Calculated properties

clean α-Al₂O₃(0001) slab, surface Al atom (bonded to 3 O, and to C of the adsorbate; 0.3 Å above the adsorbate-free surface's top heavy atom) beside reacted AlMe2(OiPr) (split into C4H10AlO (on Al and O) and CH3 (on Al)), coverage = 0.73/nm2 by r2SCAN+rVV10 (remark: other products may be lower) => min. Al-O bond distance 1.70 Å, length of the longest aluminum–oxygen bond 1.77 Å, aluminum–carbon bond distance to the adsorbate 2.25 Å